First-principles data

r²SCAN+rVV10 predicts that Cs2Li2NpTe4 (C2/m) has a size of the Li NMR quadrupolar coupling CQ of 0.031 MHz and a Li NQR frequency ν_NQR (highest line) of 0.016 MHz.

DFT-r2SCAN predicts that MoGa12Al6 (R-3) has a size of the Al NMR quadrupolar coupling CQ of 6.97 MHz and an Al NQR frequency ν_NQR (highest line) of 2.09 MHz.